First-principles data

rev-vdW-DF2 run on CsNbOF4 in C2 finished: volume = 17.8 Å^3/atom